DFT results

Crystal  Symmetry  Case  Method  Maximum site-projected spin moment [Bohr magnetons]
Rh5Co intermetallic  #10  spins up-up-down  r2SCAN meta-GGA  2.274